- RbSnP (space group R3m): PBEsol+D3(BJ) energy of formation -0.37 eV/atom
- Cu<sub>3</sub>Rh<sub>2</sub> (space group R-3m, no. 166): GGA-PBEsol energy of formation 0.27 eV/atom
- AuNiIr<sub>4</sub> (space group P4/mmm, no. 123): HSE energy of formation 0.20 eV/atom
- RhFe<sub>2</sub> (space group Fd-3m, no. 227): r²SCAN (remark: doubtful) energy of formation 0.02 eV/atom
- BiBa<sub>2</sub>K<sub>2</sub>Sb (space group P-4m2, no. 115): PET-MAD-S 1.6 (machine-learned potential) energy of formation -0.96 eV/atom
- Ga<sub>3</sub>AuMg<sub>3</sub>Ge<sub>2</sub> (space group P-62m, no. 189): GGA-PBEsol energy of formation -0.25 eV/atom
- Ga<sub>3</sub>AlCo<sub>6</sub>Sr<sub>2</sub> (space group P-6m2, no. 187): r²SCAN energy of formation -0.08 eV/atom
- Ga<sub>3</sub>AlAu<sub>4</sub>Mg<sub>4</sub> (space group P-43m, no. 215): GGA-PBEsol energy of formation -0.41 eV/atom
- Sn3Si6C (space group Cm): r²SCAN energy of formation 0.28 eV/atom
- InAu<sub>4</sub>Lu (space group Cmmm, no. 65): HSE energy of formation -0.54 eV/atom
- WZr<sub>2</sub>Si<sub>6</sub> (space group C222, no. 21): PET-OMat-S (machine-learned potential) energy of formation -0.43 eV/atom
- GaAg<sub>2</sub>BSe<sub>4</sub> (space group I-4, no. 82): r2SCAN-L (remark: doubtful: it includes the strain energy of another functional's geometry) energy of formation -0.30 eV/atom
- GaTa<sub>4</sub>SiN<sub>2</sub> (space group P-6m2, no. 187): MS2 (remark: doubtful: it includes the strain energy of another functional's geometry) energy of formation -0.59 eV/atom
- In<sub>2</sub>Mg (space group Cmmm, no. 65): r2SCAN+D3(BJ) energy of formation -0.09 eV/atom
- GaInTe<sub>5</sub> (space group Cmc2<sub>1</sub>, no. 36): r2SCAN+D3(BJ) energy of formation -0.29 eV/atom
- Al<sub>4</sub>Cu<sub>2</sub>MoNb (space group P-4m2, no. 115): PET-OMat-S (machine-learned potential) energy of formation -0.17 eV/atom
- magnesium silicon nitride (space group R-3m, no. 166): PET-MAD-S 1.6 (machine-learned potential) energy of formation -0.37 eV/atom
- AlAg<sub>2</sub>Pd<sub>2</sub> (space group I4/mmm, no. 139): MS-PBEl energy of formation -0.52 eV/atom
- InYOSe<sub>2</sub> (space group P4/nmm, no. 129): HSE energy of formation -1.92 eV/atom
- Pd2AuIn2 (space group P3m1): SCAN (remark: doubtful: it includes the strain energy of another functional's geometry) energy of formation -0.47 eV/atom
- cesium tin iodide (space group I4/mcm, no. 140): SCAN+rVV10 energy of formation -1.23 eV/atom
- Ga<sub>3</sub>InNAs<sub>3</sub> (space group Pm, no. 6): GGA-PBEsol energy of formation -0.16 eV/atom
- Zn<sub>2</sub>Pd<sub>2</sub>Sc (space group P-3m1, no. 164): PET-OMAD-S (machine-learned potential) energy of formation -0.54 eV/atom
- Sc<sub>3</sub>LuO<sub>6</sub> (space group R3, no. 146): GGA-PBEsol energy of formation -3.59 eV/atom
- Hf<sub>2</sub>ZrS<sub>3</sub>Se<sub>3</sub> (space group P3m1, no. 156): rVV10 energy of formation -1.49 eV/atom
- Ta<sub>2</sub>Zr (space group Fd-3m, no. 227): rMS-RPBEl energy of formation 0.06 eV/atom
- PbOsNbLi (space group F-43m, no. 216): SevenNet-l3i5+D3(BJ) (machine-learned potential) energy of formation 0.13 eV/atom
- AuPdSrSi<sub>2</sub> (space group I-4m2, no. 119): MACE-MPA-0 (machine-learned potential) energy of formation -0.62 eV/atom
- In<sub>2</sub>NaI<sub>3</sub> (space group Immm, no. 71): r2SCAN+rVV10 energy of formation -0.99 eV/atom
- InBiSnS (space group R3m): PET-OMat-S (machine-learned potential) energy of formation -0.13 eV/atom
- InNaCs<sub>2</sub>Br<sub>3</sub>Cl<sub>3</sub> (space group Fmm2, no. 42): GGA-PBEsol energy of formation -1.63 eV/atom
- FeEuGe<sub>3</sub> (space group I4mm, no. 107): HSE (remark: doubtful) energy of formation -0.19 eV/atom